DFT results

Calculations on an ordered monolayer of the phosphonic acid C11H25O4P (R-PO(OH)2 → RPO3H* + H*, R = 11-hydroxyundecyl, H* on a surface anion) on bare anatase TiO2(101) (2.58 molecules per nm², 1 per cell) with BEEF-vdW on rev-vdW-DF2 geometries (remark: this kind of calculation missed its lab check; such changes were mostly too negative) yield a ΔWF upon coating (vacuum-level offset, band bending not included) of -0.73 eV.
With r²SCAN+rVV10 on rev-vdW-DF2 geometries, we obtain for an ordered monolayer of the phosphonic acid C6H7O3P (R-PO(OH)2 → RPO3H* + H*, R = phenyl, H* on a surface anion) on bare monoclinic ZrO2(-111) (4.51 molecules per nm², 2 per cell) (remark: this kind of calculation missed its lab check; such changes were mostly too negative) a ΔWF upon coating (vacuum-level offset, band bending not included) of -1.21 eV.
Calculations on an ordered monolayer of the phosphonic acid C8H19O3P (R-PO(OH)2 → RPO3H* + ½ H2, R = octyl) on clean silver (111) surface (1-molecule cell, 4.63 molecules/nm²) with rev-vdW-DF2 (remark: this kind of calculation missed its lab check; such changes were mostly too negative) yield a WF shift vs. uncoated substrate of -0.81 eV.
With r²SCAN+rVV10 on rev-vdW-DF2 geometries, we obtain for an ordered monolayer of the thiol C11H24OS (R-SH → RS* + H*, R = 11-hydroxyundecyl, H* on a surface anion) on unmodified Cu2O (111) surface (3-molecule cell, 4.84 molecules/nm²) (remark: this kind of calculation missed its lab check; such changes were mostly too negative; a non-stoichiometric surface may be more stable; the molecules pull a cation off the surface, and may etch it) a ΔWF upon coating (vacuum-level offset, band bending not included) of -0.61 eV.
With rev-vdW-DF2, we obtain for an ordered monolayer of the aminosilane C15H35NSi (O-H* + R-SiMe2(NMe2) → O-SiMe2R* + HNMe2, R = undecyl) on (0001)-oriented alpha-quartz SiO2 substrate with 9.7 geminal surface hydroxyls per nm² (2-molecule cell, 1.95 molecules/nm²) (remark: this kind of calculation missed its lab check; such changes were mostly too negative) a ΔWF upon coating (vacuum-level offset, band bending not included) of -0.89 eV.
With BEEF-vdW on rev-vdW-DF2 geometries, we obtain for an ordered monolayer of the phosphonic acid C12H24F3O3P (R-PO(OH)2 → RPO3H* + H*, R = 12,12,12-trifluorododecyl, H* on a surface anion) on clean (001) surface of monoclinic WO3 (1-molecule cell, 1.84 molecules/nm²) (remark: this kind of calculation missed its lab check; such changes were mostly too negative; protons moved, so the layer isn't quite the equation's product) a ΔWF upon coating (vacuum-level offset, band bending not included) of -0.97 eV.
Calculations on an ordered monolayer of the alcohol C12H26O (R-OH → RO* + ½ H2, R = dodecyl) on clean ruthenium (0001) surface (1-molecule cell, 3.97 molecules/nm²) with BEEF-vdW on rev-vdW-DF2 geometries (remark: this kind of calculation missed its lab check; such changes were mostly too negative) yield a WF shift vs. uncoated substrate of -1.88 eV.
Calculations on an ordered monolayer of the phosphonic acid C18H39O3P (R-PO(OH)2 → RPO3* + H2, R = octadecyl) on clean copper (111) surface (2-molecule cell, 5.21 molecules/nm²) with r²SCAN+rVV10 on rev-vdW-DF2 geometries (remark: this kind of calculation missed its lab check; such changes were mostly too negative; includes a rearrangement of the surface) yield a WF shift vs. uncoated substrate of -0.59 eV.
With optB88-vdW on rev-vdW-DF2 geometries, we obtain for an ordered monolayer of the carboxylic acid C13H10O2 (R-COOH → RCOO* + ½ H2, R = biphenyl-4-yl) on unmodified TiN (100) surface (1-molecule cell, 3.74 molecules/nm²) (remark: this kind of calculation missed its lab check; such changes were mostly too negative; noisy by about 0.05 eV) a WF shift vs. uncoated substrate of -0.13 eV.
With r²SCAN+rVV10 on rev-vdW-DF2 geometries, we obtain for an ordered monolayer of the silanetriol C11H26O3Si (O-H* + R-Si(OH)3 → O-Si(OH)2R* + H2O, R = undecyl) on β-Si3N4(0001) with OH at 6.0 × 10¹⁴ cm⁻² and NH at 6.0 × 10¹⁴ cm⁻² (2-molecule cell, 4 molecules/nm²) (remark: this kind of calculation missed its lab check; such changes were mostly too negative; the silanes aren't cross-linked) a ΔWF upon coating (vacuum-level offset, band bending not included) of -1.64 eV.
Calculations on an ordered monolayer of the carboxylic acid C5H10O2 (R-COOH → RCOO* + H*, R = butyl, H* on a surface anion) on clean alpha-Al2O3 (0001) (2-molecule cell, 3.41 molecules/nm²) with r²SCAN+rVV10 on rev-vdW-DF2 geometries (remark: this kind of calculation missed its lab check; such changes were mostly too negative; a surface atom has sunk, which raises the work function, and another form may be as low) yield a ΔWF upon coating (vacuum-level offset, band bending not included) of 0.61 eV.
With rev-vdW-DF2, we obtain for an ordered monolayer of the phosphonic acid C8H19O3P (R-PO(OH)2 → RPO3* + H2, R = octyl) on clean molybdenum (110) surface (1-molecule cell, 4.77 molecules/nm²) (remark: this kind of calculation missed its lab check; such changes were mostly too negative) a WF shift vs. uncoated substrate of -1.32 eV.
Calculations on an ordered monolayer of the carboxylic acid C5H10O2 (R-COOH → RCOO* + ½ H2, R = butyl) on clean gold (111) surface (2-molecule cell, 3.92 molecules/nm²) with optB88-vdW on rev-vdW-DF2 geometries (remark: this kind of calculation missed its lab check; such changes were mostly too negative; noisy by about 0.05 eV; without the herringbone reconstruction) yield a WF shift vs. uncoated substrate of -0.69 eV.
Calculations on an ordered monolayer of the phosphonic acid C8H19O3P (R-PO(OH)2 → RPO3H* + H*, R = octyl, H* on a surface anion) on bare wurtzite ZnO(10-10) (2.39 molecules per nm², 2 per cell) with optB88-vdW on rev-vdW-DF2 geometries (remark: this kind of calculation missed its lab check; such changes were mostly too negative; protons moved, so the layer isn't quite the equation's product) yield a ΔWF upon coating (vacuum-level offset, band bending not included) of -0.11 eV.
With rev-vdW-DF2, we obtain for an ordered monolayer of the carboxylic acid C12H24O3 (R-COOH → RCOO* + ½ H2, R = 11-hydroxyundecyl) on clean tungsten (110) surface (2-molecule cell, 4.04 molecules/nm²) (remark: this kind of calculation missed its lab check; such changes were mostly too negative) a WF shift vs. uncoated substrate of -2.37 eV.
With rev-vdW-DF2, we obtain for an ordered monolayer of the sulfonic acid C12H26O3S (R-SO3H → RSO3* + ½ H2, R = dodecyl) on bare Co(0001) (3.17 molecules per nm², 1 per cell) (remark: this kind of calculation missed its lab check; such changes were mostly too negative) a WF shift vs. uncoated substrate of -0.12 eV.